Computed values

Task: estimate the PET-MAD-S 1.6 (machine-learned potential) result for AlB2-type yttrium diboride (+2% biaxial (0001) strain at constant perpendicular cell length) (remark: without LO-TO splitting).
Answer: highest zone-center phonon 545 cm-1

Q: What does MEAM (force field) give for alpha-titanium in P6₃/mmc, no. 194 ([11̄00] axis strained uniaxially by +1.5%)?
A: The energy relative to the unstrained cell is 1.478 meV/atom and the uniaxial stress, positive in tension is 1.787 GPa.